Computed values

[r²SCAN] BaAl11 [I41/amd] (remark: metallic, and in good metals electrons carry most of the heat): bulk over shear modulus = 2.29, longitudinal sound speed = 5.91 km/s, transverse sound speed = 3.11 km/s, mean sound speed = 3.47 km/s, Debye temperature = 388 K, minimum lattice thermal conductivity = 0.95 W/(m K)
[r²SCAN+U] Sr3YCrO6 [R-3c]: electron mass (in the ab plane) = 3.2 m_e, electron mass (along c) = 1.5 m_e
[r²SCAN] CuGe3P4 [Pmn21]: plasma frequency = 3.58 eV, rms Fermi velocity = 8.71 ×10⁵ m/s, resistivity times mean free path = 34.8 ×10⁻¹⁶ Ω m², lowest plasma frequency = 0.94 eV, highest plasma frequency = 6.05 eV, resistivity times mean free path along best axis = 12.5 ×10⁻¹⁶ Ω m²
[r²SCAN+rVV10] C2H4N6O4 [P-1]: electron effective mass = 9.90 m_e
[r²SCAN+rVV10 shifted to the HSE06 gap] CsTlGeOSe2 [C2/m]: refractive index at long wavelengths = 2.25, electronic permittivity = 5.05, refractive index at 589 nm = 2.39, birefringence at long wavelengths = 0.220, birefringence at 589 nm = 0.251, Abbe number = 11
[r²SCAN] V4CuAlC2 [P-6m2]: field gradient Vzz (Cu) = -4.32 ×10²¹ V/m², field gradient's asymmetry (Cu) = 0.00, quadrupole coupling size (Cu) = 23.0 MHz, highest NQR line (Cu) = 11.5 MHz, field gradient Vzz (Al) = -3.55 ×10²¹ V/m², field gradient's asymmetry (Al) = 0.00
[r²SCAN] ScPd4Au [Cmmm]: states at the Fermi level per eV per atom of its element (Sc 3d) = 0.23, states at the Fermi level per eV per atom of its element (Pd 4d) = 0.20, states at the Fermi level per eV per atom of its element (Au 5d) = 0.062
[r²SCAN+rVV10] LiGaPaBr6 [P-31c]: distance to the next valence band of its spin = 0.00 eV, distance to the valence top of the other spin = 1.04 eV
[r²SCAN] Na3Ho3TeS8 [R-3m]: volume = 24 Å³/atom
[r²SCAN] Ag2CdSiSe2S2 [C2]: elastic constant (C11) = 74.1 GPa, elastic constant (C12) = 48.0 GPa, elastic constant (C13) = 44.2 GPa, elastic constant (C22) = 69.2 GPa, elastic constant (C23) = 50.3 GPa, elastic constant (C33) = 77.0 GPa
[r²SCAN] BaAu2Al2 [I4/mmm]: formation energy = -0.7 eV/atom
[r²SCAN+rVV10] In2ZrF6 [P-3m1]: electrons per atom (filled shells, In 5s) = 1.5, band centre from the valence band top (filled shells, In 5s) = -3.26 eV, electrons per atom (filled shells, In 5p) = 0.8, band centre from the valence band top (filled shells, In 5p) = -4.15 eV, electrons per atom (filled shells, Zr 4d) = 1.5, band centre from the valence band top (filled shells, Zr 4d) = -7.10 eV